Simulation summary

Ti(NH2)Cl4* + H* → Ti(NH2)Cl3* + HCl* on TiN(100) (N/Ti termination) by rev-vdW-DF2 (remark: this method missed its lab check; only an estimate, as no saddle converged; a reactant or product has no intact minimum) => activation barrier from the separately adsorbed reactants 1.56 eV
HfCl4 adsorbed on the clean Cu(111) surface, undissociated, 1.14 molecules/nm² by rev-vdW-DF2 => shortest bond from adsorbate Hf to surface Cu 2.54 Å
Ru (0001), bare, reaction CoCp(CO)2 → Co(C5H5)(CO)* + CO* (CoCp(CO)2 = dicarbonyl(cyclopentadienyl)cobalt) at a full inhibitor layer of butanethiol (bound by BuSH → C4H9S* + ½ H2; 5.7 per nm²), less one molecule per cell,, 10 Pa gas pressure, 1.57 nm² cell by transition-state theory on r2SCAN+rVV10 (remark: not checked against measurements; from a constrained structure, not a true saddle; the inhibitors move aside, over an unknown barrier; the top may be a constrained point on the way into the layer; with estimated vibrations) => log10 of the net rate per site in s⁻¹, ignoring competing reactions (150 °C) -11.1, log10 of the net rate per site in s⁻¹, ignoring competing reactions (250 °C) -9.2, log10 of the net rate per site in s⁻¹, ignoring competing reactions (350 °C) -7.9
amorphous multicomponent oxide with In, Ga and Zn cations in a mole ratio of 4:1:1, O atom (bonded to 2 In and 1 Ga; to 3 In and 1 Ga without the defect; 2.61 Å from the defect) at interstitial H (charge -1; as H on metal; nearest metals Zn at 1.7 Å, In at 2.1 Å, Ga at 2.2 Å, In at 3.2 Å and In at 3.7 Å) by r2SCAN (remark: not checked against measurements; a learned potential made the glass; usually not the lowest form at this charge; includes a lasting rearrangement of the glass; without the cell's charged background, about 0.2 eV higher per unit of positive charge; with the core hole its sign may differ) => initial-state O 1s binding-energy shift (relative to its element's mean in the defect-free film) -0.12 eV, initial-state O 1s binding-energy shift (relative to the same atom without the defect) -0.10 eV
bare C54-TiSi2(001), C atom (bonded to 3 H and N; one of 8 alike) of intact adsorbed Hf(NMe2)4, coverage 0.64 per nm² by RPBE ΔSCF on r2SCAN+rVV10 geometries (remark: not checked against measurements; the thin slab distorts; the surface is metastable, as it has a lower form) => core-level C 1s binding-energy shift (relative to C bonded to 3 H and N in gaseous Hf(NMe2)4, after adding the adsorbate-free surface's work function) -1.60 eV
NEt3 adsorbed on hydroxylated anatase TiO2(001), with 4.7 terminal OH per nm², coverage 0.78 per nm², reacted: C6H16N (with H from the surface, unbound) by ωB97M-V//r2SCAN+rVV10 (remark: not checked against measurements; the real surface's reconstruction is left out; other products may be lower) => reactive adsorption energy from the gas (negative if exothermic) -1.35 eV
pristine AlN(10-10), surface Al atom (bonded to 3 N, and to N of the adsorbate; 0.1 Å below the adsorbate-free surface's top heavy atom) beside intact adsorbed N2, surface coverage 1.08 nm⁻² by PBEsol ΔSCF on r2SCAN+rVV10 geometries (remark: its lab check passed, but had no case like this) => core-level Al 2p3/2 binding-energy shift (relative to the substrate's own line) 0.81 eV
β-Si3N4(0001) with 6.0 NH2 and 6.0 NH per nm², etch step (*N)2(*NH)SiCl + HF(g) + H2O(g) → (*N)2(*NH)SiF + HCl(g) + H2O(g) (HF replacing Cl, with H2O as the proton's relay), 1.50 nm² cell by r2SCAN+rVV10 => length of the new Si-F bond in the product 1.62 Å